DFT results

GaInO4Zn (P2/m), Re-for-Ga substitution (ReGa), cation-ordered structure, lowest-energy configuration for each charge state / DD-r²SCAN (remark: the supercell may bias an open shell's anisotropy; not checked against measurements) / strain derivative of the defect formation energy, dE_f/dε, for biaxial tension in the (001) plane, q = +2, EF at the VBM: 71 meV/% / strain coefficient of the formation energy for uniaxial stress along [100], tension positive, charge state q = +2, EF = VBM: 2 meV/%
gas-phase reaction GeHMe3 → GeMe3 + H / ωB97M(2)//PBE0-D3(BJ) / bond dissociation enthalpy (BDE) at 298 K: 361.1 kJ mol⁻¹